Relaxed structures from a DFT study of rock-salt MgO with 4 Y for Mg and 2 Mg vacancies in 16 formula units; lowest arrangement found, stress-free

They can include metastable forms, forms that only their symmetry keeps from distorting, and reference structures, such as a clean host or a free molecule. Many lattices were held, and may come from another functional. Learned potentials proposed many of the starting structures, and made any amorphous part.

A crystal, started in the rock salt structure (Mg5Y2O8), loosely relaxed in PBEsol with the lattice free:
{"group": "P-1", "cell": {"a": 7.54, "b": 7.563, "c": 7.686, "alpha": 107.78, "beta": 111.46, "gamma": 107.78}, "sites": [["Mg", "2i", 0.1154, 0.4825, 0.855], ["Mg", "2i", 0.1273, 0.7397, 0.6126], ["Mg", "2i", 0.1308, 0.0016, 0.3813], ["Mg", "2i", 0.3699, 0.4991, 0.6202], ["Mg", "2i", 0.3811, 0.7676, 0.3929], ["O", "2i", 0.107, 0.9984, 0.8551], ["O", "2i", 0.1164, 0.7307, 0.136], ["O", "2i", 0.1192, 0.2423, 0.6182], ["O", "2i", 0.1271, 0.5063, 0.3803], ["O", "2i", 0.3299, 0.6976, 0.8312], ["O", "2i", 0.3617, 0.9891, 0.6028], ["O", "2i", 0.3766, 0.4958, 0.1195], ["O", "2i", 0.3812, 0.272, 0.4046], ["Y", "2i", 0.1178, 0.2545, 0.1274], ["Y", "2i", 0.3999, 0.2213, 0.8817]]}

A crystal, started in the rock salt structure (Mg5Y2O8), relaxed in PBEsol with the lattice free:
{"group": "C2", "cell": {"a": 8.59, "b": 12.597, "c": 7.545, "beta": 122.93}, "sites": [["Mg", "2b", 0, 0.7537, 0.5], ["Mg", "2b", 0, 0.9976, 0.5], ["Mg", "4c", 0.1183, 0.8811, 0.237], ["Mg", "4c", 0.1218, 0.1184, 0.2405], ["Mg", "4c", 0.2374, 0, 0.997], ["Mg", "4c", 0.2463, 0.751, 0.9913], ["O", "2a", 0, 0.0008, 0], ["O", "2a", 0, 0.2491, 0], ["O", "2a", 0, 0.4977, 0], ["O", "2a", 0, 0.7514, 0], ["O", "4c", 0.1199, 0.8749, 0.7431], ["O", "4c", 0.1263, 0.1141, 0.7691], ["O", "4c", 0.1423, 0.6345, 0.7708], ["O", "4c", 0.1693, 0.3742, 0.8034], ["O", "4c", 0.2282, 0.9996, 0.4848], ["O", "4c", 0.2313, 0.7503, 0.4976], ["Y", "4c", 0.1084, 0.371, 0.2759], ["Y", "4c", 0.1359, 0.6275, 0.2672]]}

A crystal, started in the rock salt structure (Mg5Y2O8), relaxed in r2SCAN+rVV10 with the lattice free:
{"group": "C2", "cell": {"a": 8.581, "b": 12.57, "c": 7.515, "beta": 122.76}, "sites": [["Mg", "2b", 0, 0.7547, 0.5], ["Mg", "2b", 0, 0.9978, 0.5], ["Mg", "4c", 0.1168, 0.8811, 0.2361], ["Mg", "4c", 0.121, 0.1179, 0.2392], ["Mg", "4c", 0.2362, 0.9998, 0.9968], ["Mg", "4c", 0.2462, 0.751, 0.9911], ["O", "2a", 0, 0.0006, 0], ["O", "2a", 0, 0.248, 0], ["O", "2a", 0, 0.4974, 0], ["O", "2a", 0, 0.7523, 0], ["O", "4c", 0.12, 0.875, 0.7434], ["O", "4c", 0.1256, 0.1141, 0.7692], ["O", "4c", 0.1438, 0.6343, 0.7715], ["O", "4c", 0.1712, 0.3741, 0.8036], ["O", "4c", 0.2257, 0.9997, 0.4815], ["O", "4c", 0.2292, 0.751, 0.4959], ["Y", "4c", 0.1074, 0.3709, 0.2777], ["Y", "4c", 0.1357, 0.6272, 0.2676]]}

A crystal, started in the rock salt structure (Mg5Y2O8), relaxed in LDA with the lattice free:
{"group": "C2", "cell": {"a": 8.516, "b": 12.461, "c": 7.457, "beta": 122.89}, "sites": [["Mg", "2b", 0, 0.7537, 0.5], ["Mg", "2b", 0, 0.9979, 0.5], ["Mg", "4c", 0.1171, 0.881, 0.2367], ["Mg", "4c", 0.1215, 0.1185, 0.2401], ["Mg", "4c", 0.2371, 0, 0.9975], ["Mg", "4c", 0.2466, 0.7509, 0.9919], ["O", "2a", 0, 0.0008, 0], ["O", "2a", 0, 0.2486, 0], ["O", "2a", 0, 0.4974, 0], ["O", "2a", 0, 0.7519, 0], ["O", "4c", 0.1203, 0.875, 0.7436], ["O", "4c", 0.126, 0.1144, 0.7693], ["O", "4c", 0.1429, 0.6343, 0.771], ["O", "4c", 0.1703, 0.3741, 0.8029], ["O", "4c", 0.2267, 0.9997, 0.4829], ["O", "4c", 0.2303, 0.7503, 0.4974], ["Y", "4c", 0.1079, 0.3711, 0.2766], ["Y", "4c", 0.1357, 0.6272, 0.2671]]}
